PBEsol+DMFT run on Fe2Co (P-3m1, #164), +2.4% biaxial strain in (0001), no Poisson relaxation finished: largest persistent d-electron local moment in the paramagnet = 2.063 μB, maximum equal-time d-shell moment = 2.500 μB